Crystal  Space group  System  Method  Result
IrSn4  -  (100) film, about 13 Å thick  PBEsol  lattice constant a 5.669 Å; lattice constant b 6.334 Å; mean distance to the nearest neighbour 2.668 Å; height between the outermost atoms 11.87 Å
tetragonal MnFe$_2$Ni(110)  P4mm  film thickness 3.4 Å  PBEsol+SOC  density of states within about 0.2 eV of the Fermi level 1.241 states/eV per atom; largest spin moment on one atom 3.562 μB; largest orbital moment on one atom, in size 0.066 μB